Computed values

Cu6Ge5 in C2/c, No. 15 was studied in r2SCAN meta-GGA, where its first-neighbor distance r(Cu–Ge) equals 2.44 Å and its first-neighbor distance r(Cu–Cu) equals 2.45 Å.